a-InGaO (In:Ga = 1:2), O atom (neighbours Ga at 1.82 Å (which has 5 O), Ga at 1.97 Å (5 O), In at 2.09 Å (5 O)), quenched structure 5, no defects, broadening of 1 eV, energy axis shifted so the ZnO peak matches experiment by LAK with a full core hole on r2SCAN geometries (remark: not checked against measurements; a learned potential made the glass) => O K-edge absorption cross section at the 1st of 2 peaks 0.76 Mb, maximum cross-section σ_max of O K-edge absorption peak 2 of 2 0.90 Mb
pristine (110) facet of Cu, ordered monolayer of the thiol C4H10S (R-SH → RS* + ½ H2, R = butyl), 4.46 molecules/nm², 2 per cell by rev-vdW-DF2 (remark: this kind of calculation missed its lab check; without the metal adatoms that real thiolates bind) => coating thickness t (highest atom of the surface before coating to highest atom of the monolayer, H ignored) 5.6 Å
GaP (F-43m) with Ge on 1.56% of the P sites (3.9×10²⁰ cm⁻³), periodic array of neutral dopants, at the undoped r2SCAN lattice, no spin-orbit coupling by TASK on r2SCAN geometries (remark: the same calculation in HSE06 missed its lab check) => computed bandgap shift of the undoped host with the same number of holes and a uniform compensating background 0.012 eV, m*_opt (undoped host + jellium, same hole concentration) 0.424 m_0, unscreened plasmon energy of the undoped host at matched hole density in a homogeneous neutralizing background 1.12 eV
baddeleyite-type hafnium oxide, pair made of interstitial Li and a C-for-O substitution, charge 0, spin 1/2, on the O site with 4 Hf at a mean 2.20 Å, about C1 symmetry, nucleus: Hf with 6 O at 2.03 to 2.25 Å and 1 C at 2.31 Å, 2.31 Å from the atom with the most spin by PBEsol on HSE06 geometries (remark: the isotropic part lacks core polarization) => isotropic hyperfine coupling constant of ¹⁷⁷Hf 100 MHz, dipolar ¹⁷⁷Hf hyperfine coupling constant T (A∥ = a_iso + 2T) 16.9 MHz
zircon-type ZrSiO4, pair made of a P-for-Si substitution and a N-for-O substitution, charge -2, Cs symmetry, local vibrational mode: the 2nd highest of 3, in a phonon gap by RPBE at r2SCAN's lattice (remark: its lab check passed, but had no case like this) => mode frequency (harmonic) 763 cm⁻¹
Ti substituting for Al at the Σ5 (310)[001] symmetric tilt grain boundary in θ-CuAl2, 1.1 solute atoms/nm² by r2SCAN + Landauer transport (remark: this method missed its lab check on pure metals' clean boundaries; may include another fault beside the boundary; may not be converged) => added area-specific resistance vs. the undoped boundary 0.143 fΩ m², specific resistance (resistance × area) 0.645 fΩ m², average electron reflection coefficient 37.4 %, Landauer conductance divided by cross-sectional area 0.5798 ×10¹⁵ S/m²
monoclinic zirconia (No. 14), pair made of a La-for-Zr substitution and a C-for-O substitution, charge 0, spin 1/2, on the O site with 4 Zr at a mean 2.21 Å, about C1 symmetry, nucleus: La with 6 O at 2.25 to 2.46 Å and 1 C at 2.57 Å, part of the defect, 2.57 Å from the atom with the most spin by DFT-HSE06 (remark: the isotropic part lacks core polarization) => ¹³⁹La isotropic hyperfine coupling constant 5.49 MHz, anisotropic ¹³⁹La hyperfine coupling constant b (A∥ = a + 2b) 16.8 MHz
diamond cubic silicon, pair made of interstitial vanadium and substitutional Au, charge 0, spin 1, about C3v symmetry, nucleus: Au with 4 Si at 2.34 to 2.44 Å and 1 V at 2.58 Å, part of the defect, 2.58 Å from the atom with the most spin by DD-PBE0 on HSE06 geometries (remark: transition-metal guests' couplings missed their lab check) => ¹⁹⁷Au isotropic hyperfine coupling constant -13.4 MHz, ¹⁹⁷Au anisotropic hyperfine coupling b (A∥ = a + 2b) -1.06 MHz
GeO2 glass, one HF molecule, site of lowest insertion energy in one supercell, nearest atom of the unperturbed glass 2.4 Å from its center, tightest contact H–O 1.45 Å by PBE0-D3(BJ) on r2SCAN+rVV10 geometries (remark: not checked against measurements; a learned potential made the glass) => solution energy (relative to the free gas, negative if bound) -0.55 eV
decomposition of SiI3OCH3* to SiI2OCH3* + I* over silicon-terminated NbSi2(10-12) with preadsorbed oxygen (11.7 atoms/nm²), simulation cell of 1.53 nm² in the surface plane by harmonic transition-state theory on RPBE//rev-vdW-DF2 (remark: the layer has a lower arrangement that the search missed; the surface itself rearranges; the layer rearranges into a higher form than its reference, and a lower one may exist; may include a further rebuilding of the surface; any barrier to entering the layer is left out) => log10 of the reactive sticking probability at 300 °C, assuming no blocking by the layer -17.2
gaseous BMe3(PH3), name: trimethyl(phosphine)boron by binary-encounter-Bethe (BEB) theory on Hartree-Fock orbitals with an ωB97M-V threshold (remark: not checked against measurements) => total electron-impact ionization cross section at 10 eV 0.0397 Å², total electron-impact ionization cross section at 12 eV 0.772 Å², total electron-impact ionization cross section at 15 eV 2.31 Å²
O vacancy with 2 F atoms added near the interface between amorphous SiO2 and monolayer MoS2, 1.8 angstroms inside the SiO2 (amorphous) from interface 1 by r2SCAN+rVV10 (remark: one site in one model; not checked against measurements) => passivation reaction energy (negative if exothermic) exchanging atoms with F2 molecules at a Fermi level at mid-gap of monolayer MoS2 -10.46 eV, passivation reaction energy (negative if exothermic) from 2 HF, releasing H2 (Fermi level at mid-gap of monolayer MoS2) -4.83 eV
amorphous In-Ga-Zn-O (In:Ga:Zn = 3:2:1), O atom (neighbours Ga at 1.81 Å (which has 4 O), Ga at 1.86 Å (5 O), In at 2.35 Å (6 O); 2.6 Å from the defect) at interstitial H (charge -1; as H on metal; nearest metals In at 1.8 Å, In at 1.9 Å, In at 2.7 Å, In at 3.0 Å and Zn at 3.2 Å) by HSE06 on r2SCAN geometries (remark: such values missed their lab check; a learned potential made the glass; usually not the lowest form at this charge) => electric quadrupole coupling constant C_Q of the O-17 nucleus -4.64 MHz, EFG asymmetry parameter η 0.60
Th diffusion along the coincidence interface of Ir(111) with bcc Ta(110), 6:5 surface unit cells, twist angle 19.5°, in-plane strain in Ta of 0.8% and -1.3% by RPBE (remark: the same calculation in r2SCAN missed its lab check; an idealized interface; may depend on the cell's width) => Ea along [-101], with any defect formation energy included 2.14 eV, Ea along [1-21], with any defect formation energy included 2.14 eV, activation energy difference relative to bulk diffusion, along the easiest direction -0.72 eV, minimum Qgb plus segregation energy, relative to lattice diffusion -1.37 eV
rhodium aluminide (No. 221), Si-for-Al substitution, chemical potentials bounded by the elemental phases or spontaneous vacancy formation, competing compounds not considered by PBEsol on r2SCAN geometries (remark: not checked against measurements) => Si impurity formation energy in the Rh-rich limit, referenced to bulk Si -1.38 eV, Si impurity formation energy in the Al-rich limit, referenced to bulk Si 0.56 eV
Rh(hfac)(CO)2 adsorbed on Rh(211) precovered with 1.1 hfac per nm², 1.78 nm² cell, hfac: hexafluoroacetylacetonate by rev-vdW-DF2 => r_max(C–C), adsorbate-internal bonds 1.53 Å, longest C-F bond length in the adsorbate 1.37 Å